Calculated properties

| compound | space group | system | measured | method | remark | result |
|---|---|---|---|---|---|---|
| reidite (zirconium orthosilicate) | - | ε_biax = +2% in the (100) plane, all other strains zero | - | PET-OMAD-S (machine-learned potential) | - | total energy per atom referenced to zero strain 11.94 meV per atom; average of the two in-plane principal stresses (tension taken as positive) 9.307 GPa |
| PtCuAl2 | P2/m | - | - | EAM (force field) | doubtful: it relaxed to a cell whose proportions differ from the given one's by over 8% | GH 48.42 GPa; aggregate Young's modulus Y (VRH) 130.6 GPa; ν_VRH 0.349; polycrystalline P-wave velocity 4.802 km/s; transverse acoustic velocity vT in polycrystalline form 2.312 km/s; Debye characteristic temperature from elastic data 318.6 K |
| body-centered cubic sodium | - | - | bulk modulus 6.8 GPa (300 K) | BLYP | - | incompressibility 9 GPa |
| intermetallic Ru11Ni | Pmm2 | - | - | SevenNet-l3i5 (machine-learned potential) | without LO-TO splitting | highest optical phonon frequency at Γ 240 cm-1 |
| ordered Sn0.25Ge0.25Si0.5O2 | Imm2 | ε_biax = +2.4% in the (100) plane | - | HSE06@PBE | - | computed minimum vertical band gap 3.971 eV |
| WMo3S8 | Pmm2 | at 1.5 GPa | - | HSE06@PBE | - | computed minimum vertical band gap 1.873 eV |
| GeSi7 | Cm | at 2 GPa | - | DFT-LDA | - | computed minimum vertical band gap 0.827 eV |
| wurtzite gallium(III) nitride | - | ε_biax = +1% in the (0001) plane, all other strains zero | unstrained GaN (hexagonal, P63mc): static permittivity 9 (298 K) | GGA-PBEsol | - | static εr 11 |
| zinc tin oxide (ZnSn3O4) | Pmm2 | - | - | r2SCAN+D3(BJ) | - | formation energy -1.3 eV/atom |
| TaSnS4 | P2/m | - | - | GGA-PBE | - | electronic density of states near the Fermi level (within about 0.2 eV) 0.407 states/eV per atom |
| gallium(II) selenide | - | two-dimensional crystal | - | PBE+D3 | - | electron affinity χ 3.9 eV |
| Tl2Ga2SSe3 | P3m1 | - | - | PBE+D3(BJ) | doubtful: the gap is so narrow that the bands may be crossed or inverted | computed minimum vertical band gap 0.209 eV |
| ordered Mn3Sn0.5Ge0.5C | P4/mmm | +3% [001] uniaxial strain | - | GGA-PBE | - | electronic density of states near the Fermi level (within about 0.2 eV) 0.762 states/eV per atom; DOS spin polarization near EF -46.44 %; largest local magnetic moment (spin contribution) 2.181 μ_B; total energy per atom referenced to zero strain 8.194 meV per atom; uniaxial stress (tension positive) 5.462 GPa |
| PbSi5C3Ge3 | P3m1 | - | - | PET-OMat-S (machine-learned potential) | - | lowest ω_opt(Γ) (< 0 if imaginary) 43.42 cm-1 |
| hafnium monosilicide | Cmmm | - | - | DFT-LDA | - | electronic density of states near the Fermi level (within about 0.2 eV) 0.475 states/eV per atom |
| strontium gallium aluminum silicide (SrGaAl2Si) | P-3m1 | +1% [1-100] uniaxial strain | - | PET-MAD-S 1.6 (machine-learned potential) | - | total energy per atom referenced to zero strain 0.291 meV per atom; uniaxial stress (tension positive) 0.445 GPa |